Simulation summary

## tetragonal SrAu2Se2 (I41/amd)
r2SCAN results
remark: with most of the surface rearranged
elongation of the equilibrium crystal shape: 1
ECS flatness: 1.07
proportion of the equilibrium particle surface occupied by the dominant facet type: 40 %
⟨γ⟩_Wulff: 0.38 J m-2
nanoparticle formation energy (size 5 nm): -0.883 eV per atom
sphericity of the equilibrium crystal shape: 0.93

## InGaTe (P3m1)
r2SCAN+rVV10 results
elongation of the equilibrium crystal shape: 1.1
ECS flatness: 1
proportion of the equilibrium particle surface occupied by the dominant facet type: 44 %
⟨γ⟩_Wulff: 0.436 J m-2
nanoparticle formation energy (size 5 nm): -0.090 eV per atom
sphericity of the equilibrium crystal shape: 0.94

## tetragonal Mn6Ga2C (P4/mmm)
r2SCAN results
elongation of the equilibrium crystal shape: 1.02
ECS flatness: 1
proportion of the equilibrium particle surface occupied by the dominant facet type: 43 %
⟨γ⟩_Wulff: 1.58 J m-2
nanoparticle formation energy (size 5 nm): 0.005 eV per atom
sphericity of the equilibrium crystal shape: 0.93

## Hf2NiGe2 (C2/m)
r2SCAN results
elongation of the equilibrium crystal shape: 1.05
ECS flatness: 1.05
proportion of the equilibrium particle surface occupied by the dominant facet type: 23.4 %
⟨γ⟩_Wulff: 1.78 J m-2
nanoparticle formation energy (size 5 nm): -0.503 eV per atom
sphericity of the equilibrium crystal shape: 0.94